Computed values

FeNi6Pd [P-6m2]
functional: DFT (r2SCAN)
on-site magnetic moment m_Fe: 3.22 μB
on-site magnetic moment m_Pd: 0.28 μB

NbNiSi2Zr [C2/m]
functional: DFT (r2SCAN)
E_f: -0.8 eV atom⁻¹

Cu2GeNiTe4 [I-42m]
functional: hybrid DFT (HSE06)
magnitude of the largest Ni magnetic moment within atomic spheres: 0.98 μB

As4Co3La2Ru [P-4m2]
functional: DFT (r2SCAN)
size of the Ru NMR quadrupolar coupling C_Q: 29.5 MHz
highest-frequency Ru NQR line: 8.85 MHz

Eu2F8U [I4/mmm]
functional: r2SCAN+U
DOS at the Fermi level: 1.34 per eV per atom

CaSc5Bi6 [C2/m]
functional: r2SCAN+rVV10
bulk resistivity times mean free path along the axis where the product is largest: 42.4 ×10⁻¹⁶ Ω m²

InNi4Sn6 [I-42m]
functional: DFT (r2SCAN)
imaginary part of the interband dielectric function at 0.5 eV: 167
imaginary part of the interband dielectric function at 0.75 eV: 74
imaginary part of the interband dielectric function at 1 eV: 38
imaginary part of the interband dielectric function at 1.25 eV: 23
imaginary part of the interband dielectric function at 1.5 eV: 19
imaginary part of the interband dielectric function at 2 eV: 19

F5MnY [C2/c]
functional: r2SCAN+U
elastic tensor component C44: 33.9 GPa
elastic tensor component C55: 56.9 GPa
elastic tensor component C66: 16.6 GPa
elastic tensor component C15: 61.1 GPa
elastic tensor component C25: -18.6 GPa
elastic tensor component C35: -18.5 GPa

benitoite-type CaKO9P3
functional: DFT (r2SCAN)
elastic tensor component C11: 76.4 GPa
elastic tensor component C12: 27.4 GPa
elastic tensor component C13: 35.8 GPa
elastic tensor component C33: 77.1 GPa
elastic tensor component C44: 22.0 GPa

Sr2Au4Al3Sn [P-4m2]
functional: DFT (r2SCAN)
hyperbolic bandwidth: 0.00 eV
absorptive part ε_2 of the interband dielectric function averaged from 800 to 2500 nm: 44

CuLaRhSn2 [P21/m]
functional: DFT (r2SCAN)
La 5d orbital occupancy per atom: 2.1
centre of gravity of the occupied La 5d states with respect to the Fermi energy: -2.23 eV
La 4f orbital occupancy per atom: 0.2
centre of gravity of the occupied La 4f states with respect to the Fermi energy: -1.52 eV
Rh 4d orbital occupancy per atom: 8.5
centre of gravity of the occupied Rh 4d states with respect to the Fermi energy: -2.36 eV

CuIn2Zn [Amm2]
functional: DFT (r2SCAN)
size of the Zn NMR quadrupolar coupling C_Q: 13.5 MHz
highest-frequency Zn NQR line: 4.01 MHz